Simulation summary

HSE06+MBD-FI (on r²SCAN+D3's structures) gives ZrP2O6F2 (space group P-3m1) (scheme: MBD-FI, parts: layers) a HSE06 exfoliation energy per unit area with many-body dispersion (MBD-FI) of 10.4 meV/Å^2.
HSE06+MBD-FI predicts that β-InSe (space group P6$_{3}$/mmc, No. 194) (scheme: MBD-FI, parts: layers) has a HSE06 exfoliation energy per unit area with many-body dispersion (MBD-FI) of 11.4 meV/Å^2.